crystal & system & functional & remark & initial-state chemical shift of the Zn 1s binding energy from its mean in the defect-free film [eV] & defect-induced initial-state shift in the Zn 1s binding energy of the same atom [eV] \\
\hline
amorphous Ga-Zn oxide (Ga:Zn = 2:1) & Zn atom (bonded to 3 O and 1 H; to 4 O without the defect; 1.92 Å from the defect) at an O vacancy holding one H (charge +1; as H on metal; the missing O was bonded to 2 Ga and 1 Zn; nearest metals Ga at 1.9 Å, Zn at 2.0 Å, Ga at 2.5 Å, Ga at 2.5 Å and Zn at 3.5 Å) & r2SCAN & not checked against measurements; a learned potential made the glass; includes a lasting rearrangement of the glass; without the cell's charged background, about 0.2 eV higher per unit of positive charge; with the core hole its sign may differ & 0.20 & 0.79 \\
amorphous Ga-Zn mixed oxide with a molar Ga-to-Zn ratio of 1:1 & Zn atom (bonded to 4 O; 3.63 Å from the defect) at interstitial H (charge -1; as H on metal; nearest metals Zn at 1.7 Å, Ga at 1.8 Å, Zn at 3.1 Å, Zn at 3.2 Å and Ga at 3.2 Å) & r2SCAN & not checked against measurements; a learned potential made the glass; usually not the lowest form at this charge; without the cell's charged background, about 0.2 eV higher per unit of positive charge; with the core hole its sign may differ & -0.18 & 0.03 \\
amorphous In-Ga-Zn oxide (In:Ga:Zn = 1:3:6) & Zn atom (bonded to 3 O and 1 H; to 4 O without the defect; 2.03 Å from the defect) at an O vacancy holding one H (charge +1; as H on metal; the missing O was bonded to 1 Ga and 3 Zn; nearest metals Ga at 1.8 Å, Zn at 2.0 Å, Zn at 2.3 Å, Zn at 2.8 Å and Ga at 3.4 Å) & r2SCAN & not checked against measurements; a learned potential made the glass; without the cell's charged background, about 0.2 eV higher per unit of positive charge; with the core hole its sign may differ & 0.66 & 0.68 \\
amorphous In-Zn mixed oxide with a molar In-to-Zn ratio of 1:2 & Zn atom (bonded to 3 O; to 4 O without the defect; 1.83 Å from the defect) at an O vacancy holding one H (charge -1; as H on metal; the missing O was bonded to 4 Zn; nearest metals Zn at 1.6 Å, Zn at 1.6 Å, Zn at 1.8 Å, Zn at 2.1 Å and Zn at 3.3 Å) & r2SCAN & not checked against measurements; a learned potential made the glass; it may ionize in a larger cell; metals trap two of the electrons, and in HSE06 such forms are almost never as stable as charge +1; without the cell's charged background, about 0.2 eV higher per unit of positive charge; with the core hole its sign may differ & 0.56 & 0.67 \\
amorphous In-Ga-Zn oxide (In:Ga:Zn = 1:1:2) & Zn atom (bonded to 4 O; 3.90 Å from the defect) at an O vacancy holding one H (charge -1; as H on metal; the missing O was bonded to 1 Ga and 2 Zn; nearest metals Zn at 1.6 Å, Ga at 1.7 Å, Zn at 2.1 Å, Zn at 3.2 Å and Ga at 3.3 Å) & r2SCAN & not checked against measurements; a learned potential made the glass; it may ionize in a larger cell; metals trap two of the electrons, and in HSE06 such forms are almost never as stable as charge +1; without the cell's charged background, about 0.2 eV higher per unit of positive charge; with the core hole its sign may differ & -0.03 & 0.04 \\
amorphous Ga-Zn mixed oxide with a molar Ga-to-Zn ratio of 1:2 & Zn atom (bonded to 4 O; 3.81 Å from the defect) at interstitial H (charge -1; as H on metal; nearest metals Zn at 1.6 Å, Zn at 1.7 Å, Zn at 2.0 Å, Zn at 2.7 Å and Zn at 3.4 Å) & r2SCAN & not checked against measurements; a learned potential made the glass; usually not the lowest form at this charge; without the cell's charged background, about 0.2 eV higher per unit of positive charge; with the core hole its sign may differ & 0.12 & -0.18 \\
amorphous phase of In-Ga-Zn-O with 1:1:4 cation stoichiometry & Zn atom (with a share of the trapped electrons; neighbours O at 1.93, 2.07 and 2.08 Å; nearest metal Zn at 2.59 Å; 1.62 Å from the defect) at an O vacancy (charge 0; the missing O was bonded to 4 Zn; nearest metals Zn at 1.6 Å, Zn at 1.7 Å, Zn at 1.8 Å, Zn at 1.8 Å and Ga at 3.5 Å) & r2SCAN & not checked against measurements; a learned potential made the glass; with the core hole its sign may differ & 1.26 & 1.17 \\
amorphous In-Ga-Zn oxide (In:Ga:Zn = 2:1:1) & Zn atom (bonded to 4 O; 3.13 Å from the defect) at interstitial H (charge -1; as a hydroxyl; nearest metals Zn at 2.6 Å, Ga at 2.7 Å, In at 2.7 Å, In at 2.7 Å and Zn at 3.1 Å) & r2SCAN & not checked against measurements; a learned potential made the glass; it may ionize in a larger cell; metals trap two of the electrons, and in HSE06 such forms are almost never as stable as charge +1; without the cell's charged background, about 0.2 eV higher per unit of positive charge; with the core hole its sign may differ & 0.35 & -0.20 \\
amorphous phase of In-Ga-Zn-O with 3:1:1 cation stoichiometry & Zn atom (bonded to 3 O; to 4 O without the defect; 3.44 Å from the defect) at an O vacancy holding two H (charge +2; as one H on metal and a hydroxyl; the missing O was bonded to 2 In and 1 Ga; nearest metals Ga at 1.7 Å, In at 2.3 Å, In at 2.9 Å, In at 3.3 Å and Zn at 3.4 Å) & r2SCAN & not checked against measurements; a learned potential made the glass; includes a lasting rearrangement of the glass; without the cell's charged background, about 0.2 eV higher per unit of positive charge; with the core hole its sign may differ & 0.68 & 0.35 \\
amorphous Ga-Zn mixed oxide with a molar Ga-to-Zn ratio of 1:5 & Zn atom (bonded to 4 O; 2.95 Å from the defect) at interstitial H (charge +1; as a hydroxyl; nearest metals Zn at 2.5 Å, Zn at 2.5 Å, Zn at 2.6 Å, Zn at 2.8 Å and Zn at 2.9 Å) & r2SCAN & not checked against measurements; a learned potential made the glass; includes a lasting rearrangement of the glass; without the cell's charged background, about 0.2 eV higher per unit of positive charge; with the core hole its sign may differ & 0.05 & 0.01 \\
amorphous In-Ga-Zn oxide (In:Ga:Zn = 1:2:1) & Zn atom (bonded to 4 O; 3.89 Å from the defect) at interstitial H (charge -1; as H on metal; nearest metals Zn at 1.7 Å, Ga at 1.9 Å, Zn at 2.4 Å, Ga at 2.5 Å and In at 3.4 Å) & r2SCAN & not checked against measurements; a learned potential made the glass; usually not the lowest form at this charge; without the cell's charged background, about 0.2 eV higher per unit of positive charge; with the core hole its sign may differ & -0.07 & -0.29 \\
amorphous In-Zn mixed oxide with a molar In-to-Zn ratio of 1:3 & Zn atom (bonded to 4 O; 3.61 Å from the defect) at interstitial H (charge +1; as a hydroxyl; nearest metals Zn at 2.4 Å, Zn at 2.4 Å, Zn at 2.6 Å, In at 2.6 Å and In at 2.9 Å) & r2SCAN & not checked against measurements; a learned potential made the glass; without the cell's charged background, about 0.2 eV higher per unit of positive charge; with the core hole its sign may differ & 0.01 & 0.10 \\
amorphous In-Ga-Zn oxide (In:Ga:Zn = 4:1:1) & Zn atom (bonded to 4 O; 3.97 Å from the defect) at interstitial H (charge -1; as H on metal; nearest metals Zn at 1.8 Å, In at 1.8 Å, Zn at 3.2 Å, Ga at 3.4 Å and Ga at 3.7 Å) & r2SCAN & not checked against measurements; a learned potential made the glass; usually not the lowest form at this charge; includes a lasting rearrangement of the glass; without the cell's charged background, about 0.2 eV higher per unit of positive charge; with the core hole its sign may differ & 0.30 & 0.01 \\
amorphous phase of In-Ga-Zn-O with 2:1:2 cation stoichiometry & Zn atom (neighbours O at 1.98, 2.00 and 2.02 Å; H at 1.65 Å; nearest metal Ga at 2.94 Å; 1.65 Å from the defect) at an O vacancy holding one H (charge +1; as H on metal; the missing O was bonded to 1 Ga and 3 Zn; nearest metals Zn at 2.0 Å, Zn at 2.2 Å, Ga at 2.3 Å, Zn at 2.7 Å and Zn at 3.3 Å) & r2SCAN & not checked against measurements; a learned potential made the glass; without the cell's charged background, about 0.2 eV higher per unit of positive charge; with the core hole its sign may differ & 0.36 & 0.59 \\
amorphous phase of In-Ga-Zn-O with 2:1:3 cation stoichiometry & Zn atom (bonded to 4 O; 2.78 Å from the defect) at an O vacancy holding two H (charge +2; as one H on metal and a hydroxyl; the missing O was bonded to 3 In and 1 Zn; nearest metals In at 2.1 Å, In at 2.1 Å, Zn at 2.5 Å, In at 2.6 Å and Zn at 3.2 Å) & r2SCAN & not checked against measurements; a learned potential made the glass; without the cell's charged background, about 0.2 eV higher per unit of positive charge; with the core hole its sign may differ & 0.36 & 0.10 \\
amorphous In-Zn mixed oxide with a molar In-to-Zn ratio of 1:5 & Zn atom (bonded to 4 O; 3.05 Å from the defect) at an O vacancy holding one H (charge -1; as H on metal; the missing O was bonded to 1 In and 3 Zn; nearest metals Zn at 1.8 Å, Zn at 2.0 Å, Zn at 2.2 Å, In at 2.7 Å and Zn at 3.0 Å) & r2SCAN & not checked against measurements; a learned potential made the glass; it may ionize in a larger cell; metals trap two of the electrons, and in HSE06 such forms are almost never as stable as charge +1; includes a lasting rearrangement of the glass; without the cell's charged background, about 0.2 eV higher per unit of positive charge; with the core hole its sign may differ & 0.51 & 0.26 \\